DFT results

PBEsol predicts that monoclinic TaVS₅ (space group Pm) has a shortest S–neighbor distance in the first coordination shell of 2.201 Å and a d_max from S to its first coordination shell of 2.380 Å. r²SCAN predicts that monoclinic Zn₄S₃Se (space group Pm) has a shortest S–neighbor distance in the first coordination shell of 2.321 Å and a d_max from S to its first coordination shell of 2.353 Å. PBE gives monoclinic MnCoTe₂S₂ (space group Pm) a shortest S–neighbor distance in the first coordination shell of 2.275 Å and a d_max from S to its first coordination shell of 2.787 Å. PBE+D3(BJ) gives monoclinic Ta₂WS₆ (space group Cm) a shortest S–neighbor distance in the first coordination shell of 2.418 Å and a d_max from S to its first coordination shell of 2.460 Å. PBEsol gives monoclinic MoCrGe₂S₂ (space group P2/m) a shortest S–neighbor distance in the first coordination shell of 2.228 Å and a d_max from S to its first coordination shell of 2.328 Å. PBE+D3(BJ) predicts that monoclinic MoSSe (space group Cm) has a shortest S–neighbor distance in the first coordination shell of 2.392 Å and a d_max from S to its first coordination shell of 2.412 Å. PBE+D3(BJ) gives monoclinic SiS₂ (space group P2₁/c) a shortest S–neighbor distance in the first coordination shell of 2.136 Å and a d_max from S to its first coordination shell of 2.147 Å. PBE+D3(BJ) predicts that monoclinic WMo₃S₈ (space group Cm) has a shortest S–neighbor distance in the first coordination shell of 2.399 Å and a d_max from S to its first coordination shell of 2.407 Å. PBE+D3(BJ) predicts that ZrPtS4 (space group P2/m) has a shortest S–neighbor distance in the first coordination shell of 2.420 Å and a d_max from S to its first coordination shell of 2.555 Å. PBE predicts that monoclinic CdHg₂ZnS₄ (space group Cm) has a shortest S–neighbor distance in the first coordination shell of 2.357 Å and a d_max from S to its first coordination shell of 2.618 Å. PBE+D3(BJ) gives monoclinic HfPtS₄ (space group P2/m) a shortest S–neighbor distance in the first coordination shell of 2.415 Å and a d_max from S to its first coordination shell of 2.536 Å. r²SCAN predicts that monoclinic Ge₂STe (space group Cm) has a shortest S–neighbor distance in the first coordination shell of 2.437 Å and a d_max from S to its first coordination shell of 2.544 Å. LDA gives SnGeS2 (space group Cm) a shortest S–neighbor distance in the first coordination shell of 2.576 Å and a d_max from S to its first coordination shell of 2.897 Å. PBE+D3(BJ) gives monoclinic HfSnS₃Se (space group Cm) a shortest S–neighbor distance in the first coordination shell of 2.533 Å and a d_max from S to its first coordination shell of 2.667 Å. r2SCAN+D3(BJ) predicts that monoclinic Mo₃ReS₄Te₄ (space group Pm) has a shortest S–neighbor distance in the first coordination shell of 2.393 Å and a d_max from S to its first coordination shell of 2.606 Å. PBE+D3(BJ) gives monoclinic SnPtS₂Se₂ (space group Pm) a shortest S–neighbor distance in the first coordination shell of 2.433 Å and a d_max from S to its first coordination shell of 2.604 Å. r2SCAN+D3(BJ) gives monoclinic W₂SSe₂Te (space group Cm) a shortest S–neighbor distance in the first coordination shell of 2.409 Å and a d_max from S to its first coordination shell of 2.422 Å. PBE gives monoclinic AuCu₂AsSe₃S (space group Cm) a shortest S–neighbor distance in the first coordination shell of 2.281 Å and a d_max from S to its first coordination shell of 2.485 Å. PBEsol predicts that monoclinic Sn₂STe (space group Pm) has a shortest S–neighbor distance in the first coordination shell of 2.624 Å and a d_max from S to its first coordination shell of 2.732 Å. r2SCAN+D3(BJ) predicts that monoclinic Mo₂SSe₂Te (space group Pm) has a shortest S–neighbor distance in the first coordination shell of 2.417 Å and a d_max from S to its first coordination shell of 2.429 Å. LDA predicts that SrCuOS (space group Pm) has a shortest S–neighbor distance in the first coordination shell of 2.139 Å and a d_max from S to its first coordination shell of 2.575 Å. LDA predicts that monoclinic Pb₄SSeTe₂ (space group C2/m) has a shortest S–neighbor distance in the first coordination shell of 2.958 Å and a d_max from S to its first coordination shell of 2.963 Å. PBE+D3(BJ) predicts that monoclinic ZrTiSn₂S₈ (space group P2/m) has a shortest S–neighbor distance in the first coordination shell of 2.455 Å and a d_max from S to its first coordination shell of 2.626 Å. r2SCAN+D3(BJ) predicts that monoclinic NbWS₄ (space group Cm) has a shortest S–neighbor distance in the first coordination shell of 2.405 Å and a d_max from S to its first coordination shell of 2.472 Å. PBE+D3(BJ) gives monoclinic HfSnS₄ (space group P2/m) a shortest S–neighbor distance in the first coordination shell of 2.538 Å and a d_max from S to its first coordination shell of 2.631 Å. PBEsol predicts that scotlandite (PbSO₃) has a shortest S–neighbor distance in the first coordination shell of 1.539 Å and a d_max from S to its first coordination shell of 1.543 Å. PBE+D3(BJ) gives monoclinic HfSnS₂Se₂ (space group Pm) a shortest S–neighbor distance in the first coordination shell of 2.504 Å and a d_max from S to its first coordination shell of 2.750 Å. PBEsol gives CdZnS2 (space group Cm) a shortest S–neighbor distance in the first coordination shell of 2.315 Å and a d_max from S to its first coordination shell of 2.515 Å. r²SCAN gives CdMg2ZnS3Se (space group Cm) a shortest S–neighbor distance in the first coordination shell of 2.364 Å and a d_max from S to its first coordination shell of 2.549 Å. r2SCAN+D3(BJ) predicts that monoclinic Nb₂W₂S₅TeSe₂ (space group Pm) has a shortest S–neighbor distance in the first coordination shell of 2.416 Å and a d_max from S to its first coordination shell of 2.448 Å. LDA predicts that Cs2FeGaS4 (space group C2) has a shortest S–neighbor distance in the first coordination shell of 2.231 Å and a d_max from S to its first coordination shell of 2.267 Å. rev-vdW-DF2 gives monoclinic Ge₄SSe₂Te (space group Pm) a shortest S–neighbor distance in the first coordination shell of 2.408 Å and a d_max from S to its first coordination shell of 2.518 Å.